First-principles data

Formula & Space group & Method & States at the Fermi level [per eV per atom] \\
\hline
Pt$_3$RhSr$_2$ & R$\bar{3}$m, rhombohedral & r2SCAN meta-GGA & 0.33 \\
VFeAs2 & Pmn21 & r2SCAN meta-GGA & 0.25 \\